First-principles data

formula & symmetry & system & theory & remark & E$_{surf}$ [J/m²] \\
\hline
Ba$_2$HgAsBi & Cmc2$_1$ & (100) face, 4.8 Å film & DFT (r2SCAN) & - & 0.5 \\
Mg$_4$NiAu$_2$ & R$\bar{3}$m & (10$\bar{1}$0) face, 6.4 Å film & DFT (r2SCAN) & - & 1.2 \\
Sc$_2$S$_2$Te & Immm & (010) face, 12.6 Å film & rev-vdW-DF2 & doubtful: it includes the strain energy of another functional's geometry & 0.5 \\
ilmenite-type MgGeO3 & R-3 & (10-11) surface, 8.2 Å film & DFT (r2SCAN) & - & 1.8 \\
La$_4$InTe$_3$ & I4/mmm & (100) face, 12.8 Å film & hybrid DFT (HSE06) & doubtful: it includes the strain energy of another functional's geometry & 0.5 \\
Hg$_2$Zn$_3$Te$_5$ & R3m & (11$\bar{2}$0) face, 8.8 Å film & DFT (r2SCAN) & - & 0.2 \\
LaNiAl$_4$Ge$_2$ & R$\bar{3}$m & (10$\bar{1}$0) face, 4.7 Å film & PET-OMat-S (machine-learned potential) & - & 1.1 \\
BaMgAg & Pnma & (001) surface, 17.9 Å film & TM & doubtful: it includes the strain energy of another functional's geometry & 0.7 \\
Ni$_2$Ag$_2$In$_5$Bi & P3m1 & (11$\bar{2}$0) face, 6.8 Å film & DFT-LDA & doubtful: it includes the strain energy of another functional's geometry & 0.8 \\
VCu$_2$ & I4/mmm & (101) face, 9.8 Å film & MS-PBEl & doubtful: it includes the strain energy of another functional's geometry & 2.2 \\
Rh$_4$Pt$_5$ & I4/mmm & (100) face, 8.2 Å film & PET-MAD-S 1.6 (machine-learned potential) & - & 2.4 \\
CuSnSb & F$\bar{4}$3m & (110) face, 4.6 Å film & WC & doubtful: it includes the strain energy of another functional's geometry & 0.5 \\
L10 CoNi & - & (110) face, 5.1 Å film & TM & doubtful: it includes the strain energy of another functional's geometry & 3.1 \\
TiRuRhZn & F$\bar{4}$3m & (110) face, 8.5 Å film & r²SCAN+SOC & - & 2.2 \\
Mg$_2$AgAlS$_4$ & I$\bar{4}$2m & (100) face, 8.5 Å film & DFT (r2SCAN) & - & 1.0 \\
LaRu$_2$B$_2$ & Fddd & (010) face, 6.8 Å film & PET-OMAD-S (machine-learned potential) & - & 1.9 \\
CeOsSi$_3$ & I4mm & (100) face, 6.2 Å film & DFT (r2SCAN) & - & 1.6 \\
AgTlI$_2$ & I4/mcm & (100) face, 8.2 Å film & r²SCAN+SOC & doubtful: it includes the strain energy of another functional's geometry & 0.1 \\
Zn$_4$Al$_3$ & P6$_3$/m & (0001) face, 11.5 Å film & DFT-LDA & doubtful: it includes the strain energy of another functional's geometry & 0.7 \\
Cd$_2$SeTe & Pmn2$_1$ & (010) face, 8.9 Å film & DFT (PBEsol) & - & 0.3 \\
SrNbNO$_2$ & I4cm & (100) face, 8.3 Å film & vdW-DF2 & doubtful: it includes the strain energy of another functional's geometry & 1.2 \\
MgZrSn & P4/nmm & (100) face, 10.2 Å film & DFT (PBEsol) & - & 1.4 \\
Zr$_4$NiGe & I422 & (100) face, 13.0 Å film & PET-OMat-S (machine-learned potential) & - & 1.8 \\
Ti$_3$W$_4$ & R$\bar{3}$m & (0001) face, 6.3 Å film & hybrid DFT (HSE06) & doubtful: it includes the strain energy of another functional's geometry & 3.6 \\
In$_3$Te$_2$ & R$\bar{3}$m & (11$\bar{2}$0) face, 8.6 Å film & DFT (PBEsol) & - & 0.4 \\
Co$_2$PdNi$_5$ & R3m & (11$\bar{2}$0) face, 5.0 Å film & EAM (force field) & - & 2.0 \\
K$_2$TeBr$_4$I$_2$ & C2/m & (001) face, 19.3 Å film & MACE-MPA-0 (machine-learned potential) & - & 0.0 \\
CaMg$_5$P$_4$ & P$\bar{3}$m1 & (11$\bar{2}$0) face, 4.2 Å film & DFT (r2SCAN) & - & 0.9 \\
Ti$_4$IrRh & P4/mmm & (101) face, 5.8 Å film & DFT (r2SCAN) & - & 2.5 \\
Nb$_4$B$_2$SnS & P$\bar{6}$m2 & (11$\bar{2}$0) face, 4.9 Å film & hybrid DFT (HSE06) & doubtful: it includes the strain energy of another functional's geometry & 2.5 \\
AuBi & Fm$\bar{3}$m & (110) face, 14.4 Å film & r²SCAN+SOC & - & 0.5 \\
Hf$_3$ZrBi$_2$P$_2$ & P3m1 & (11$\bar{2}$0) face, 7.6 Å film & HSEsol & doubtful: it includes the strain energy of another functional's geometry & 1.7 \\